With HSE06-D3//r²SCAN+rVV10, we obtain for Hf(NEtMe)4 adsorbed on amorphous SiO2 with 4.1 Si-CH3 per nm² (coverage 0.69 per nm², intact) (remark: not checked against measurements; one small patch, and a learned potential made the glass) an adsorption energy (negative if bound) of -1.07 eV.